Computed values

r2SCAN+rVV10 shifted to the HSE06 gap run on C₁₀H₇Br₃N₂O (P1̄, no. 2) finished: lowest photon energy with direct absorption coefficient α_dir ≥ 1 μm⁻¹ = 3.15 eV, calculated absorption onset relative to the band gap = 0.03 eV, lowest photon energy with direct absorption coefficient α_dir ≥ 10 μm⁻¹ = 3.27 eV, direct optical absorption coefficient α at λ = 589 nm = 0.00 per μm, photovoltaic efficiency limit of a 0.5 μm film from direct optical transitions = 3.1 %
DFT (r2SCAN) run on V4Ge2CN (P-3m1) finished: germanium electric field gradient (Vzz) = -18.5 ×10²¹ V/m², EFG asymmetry (Ge) = 0.00, modulus of the germanium nuclear quadrupole coupling e²Qq/h = 87.7 MHz, max. NQR freq. (Ge) = 14.6 MHz, carbon electric field gradient (Vzz) = 0.13 ×10²¹ V/m², EFG asymmetry (C) = 0.00
r2SCAN+U run on Sr2Ni(SeO3)3 (P-1) finished: pressure derivative of the band gap = -11.2 meV/GPa, calculated bandgap volume deformation potential αV = 0.54 eV, calculated rate of change of the minimum vertical gap with the natural logarithm of volume = 0.40 eV, log-log slope of magnetic moment versus volume = -0.01, B = 48.3 GPa
DFT (r2SCAN) run on Ba₃CdGe₂O₈ (P3̄m1, no. 164) finished: DOS effective mass md* of the conduction band = 0.38 m_0, effective density of states in the conduction band at 300 K = 5.9e+18 cm⁻³, energy of the next conduction band above the lowest one = 1.80 eV, hole mass = 2.9 m_0, mdh* = 12 m_0, valence band effective density of states Nv at 300 K = 1e+21 cm⁻³
hybrid DFT (HSE06) run on TlNiAu₂O₆ (C2/c, no. 15) finished: largest magnitude of the magnetisation integrated over one Ni-centred atomic sphere = 1.01 μB
DFT (r2SCAN) run on double perovskite Sr₂ScOsO₆ finished: modulus of the scandium nuclear quadrupole coupling e²Qq/h = 1.53 MHz, max. NQR freq. (Sc) = 0.321 MHz
r2SCAN+rVV10 run on BaP₃ (C2/m, no. 12) finished: hole effective mass along the b axis = 0.42 m_0, hole effective mass at 3° from the c axis = 1.9 m_0, hole effective mass at 3° from the normal to the bc plane = 3.0 m_0
r2SCAN+rVV10 run on Y4AsTeSe2 (P2/m) finished: imaginary dielectric function ε2 (interband only) at 3 eV = 3.9, imaginary dielectric function ε2 (interband only) at 5 eV = 8.5
DFT (r2SCAN) run on C14 YMg₂ finished: imaginary dielectric function ε2 (interband only) at 3 eV = 9.7, imaginary dielectric function ε2 (interband only) at 5 eV = 6.2
r2SCAN+rVV10 run on C8H5BrCl3N3 (P21/m) finished: electron occupation of the 4p subshell per bromine atom = 5.0, bromine 4p band centre (filled states only, valence band top at zero) = -2.74 eV, electron occupation of the 3p subshell per chlorine atom = 5.0, chlorine 3p band centre (filled states only, valence band top at zero) = -3.70 eV
DFT (r2SCAN) run on La₄RuIn (F4̄3m, no. 216) finished: electron occupation of the 5d subshell per lanthanum atom = 2.2, La 5d-band center vs. EF (occupied states) = -1.48 eV, electron occupation of the 4f subshell per lanthanum atom = 0.2, La 4f-band center vs. EF (occupied states) = -1.32 eV, electron occupation of the 4d subshell per ruthenium atom = 7.4, Ru 4d-band center vs. EF (occupied states) = -2.07 eV
r2SCAN+rVV10 run on Ca₃LaTe₄ (Cmmm, no. 65) finished: DOS at EF with SOC = 0.29 per eV per atom
DFT (r2SCAN) run on HfPt₅Si (P4/mmm, no. 123) finished: CIELAB lightness = 80, a* = 4, colour coordinate b* = -3, CIE 1976 a,b chroma = 5
r2SCAN+rVV10 run on CsNa2SbBr6 (R3) finished: average net Bader charge per Cs atom = 0.86 e, average net Bader charge per Na atom = 0.87 e, average net Bader charge per Sb atom = 1.44 e, average net Bader charge per Br atom = -0.67 e
r2SCAN+rVV10 run on Rb₃AgU₂Se₆ (C2/m, no. 12) finished: net magnetization = 0.13 T, spin polarization P at the Fermi energy = 100 %
DFT (r2SCAN) run on YAu₄In (Cmmm, no. 65) finished: N(EF) = 0.36 per eV per atom